{"compound": "Be-doped monoclinic ZrO₂ (P21/c) with Be on 3.12% of cation sites and charge-compensating vacancies on 1.56% of O sites", "system": "zero pressure, one Zr₃₁BeO₆₃ SQS", "method": "r²SCAN+rVV10", "average Born effective charge of Be [e]": 2.02, "average Born effective charge of Zr [e]": 5.27, "average Born effective charge of O [e]": -2.63}
{"compound": "Be-doped, O-deficient tetragonal Hf₀.₅Zr₀.₅O₂ (P42/nmc) with Be on 6.25% of cation sites and compensating vacancies on 3.12% of O sites", "system": "zero pressure, one Hf₁₅Zr₁₅Be₂O₆₂ SQS", "method": "r²SCAN+rVV10", "average Born effective charge of Be [e]": 2.01, "average Born effective charge of Hf [e]": 5.19, "average Born effective charge of Zr [e]": 5.31, "average Born effective charge of O [e]": -2.61}